Calculated properties

Compound  Space group  Theory  Result
AlCrF₆  No. 163  r2SCAN+U  Néel temperature TN 1.2 K; T_MFA 1.6 K; Curie-Weiss temperature θCW 0.58 K; magnon energy bandwidth 0.37 meV; largest spin-wave velocity 0.068 km s⁻¹
Ti₆MoNi₅  No. 71  DFT-r2SCAN  free-carrier plasma frequency 2.58 eV; Fermi velocity vF (rms) 1.78 ×10⁵ m/s; ρ0 × λ 14.5 ×10⁻¹⁶ Ω m²; lowest Drude plasma frequency 2.42 eV; ωp,max 2.70 eV; ρλ along the most favorable axis 13.3 ×10⁻¹⁶ Ω m²